PBE predicts that In2Ga2Sb3P (space group R3m, #160) ((0001)-plane biaxial strain: -1%) has an a-axis length of 4.385 Å, a unit-cell parameter c of 43.85 Å, a mass density of 5.221 g/cm3, an average nearest-neighbour interatomic distance of 2.657 Å, a shortest bond length from P to its first coordination sphere of 2.573 Å and a longest P–X distance (X = first-shell neighbor) of 2.609 Å.